DFT results

According to HSE06, Li3NbO4 (I-43m) has a calculated bandgap energy of 5.5 eV.

According to r²SCAN, O4PaSb (I41/amd) (remark: without LO-TO splitting) has a highest phonon wavenumber at q = 0 (without LO–TO splitting) of 642 1/cm.

At the r2SCAN+rVV10 level, F6NaScTl2 (Fm-3m) shows a static relative permittivity of 28.

At the r²SCAN level, BeSi3Y (I4mm) shows a calculated density of 3.71 g cm⁻³, a cohesive energy per atom of 4.52 eV/atom and a density of states at the Fermi level of 0.351 per eV per atom.

According to r2SCAN+rVV10, C2ILa2 (C2/m) has an E_form of -0.9 eV/atom.

At the r2SCAN+rVV10 level, Br3CdIn (Pnma) shows a calculated bandgap energy of 2.3 eV.

At the r2SCAN, of the electrons alone, at long wavelengths level, GeOsS (Pmn21) shows a refractive index (RI) of 4.140 and a birefringence Δn of 0.466.

At the r²SCAN level, KI3O8 (P-421m) (remark: without LO-TO splitting) shows a highest phonon wavenumber at q = 0 (without LO–TO splitting) of 849 1/cm.

According to r2SCAN+rVV10, Ti2O4·3H2O (C2) has a calculated density of 2.89 g cm⁻³, a formation energy with respect to competing phases of 30 meV atom⁻¹ and a cohesive energy per atom of 4.88 eV/atom.

At the HSE06 level, NH4Cl3 (Pnma) shows a calculated minimum direct band gap of 4.13 eV.

In the lab, CdS (P63mc) shows a band gap of 2.53 eV (298 K). According to HSE06+D3, CdS (R3m) has a calculated bandgap energy of 2.1 eV.

According to r²SCAN, BiGaO3 (R3c) has a V/N of 12 A^3/atom.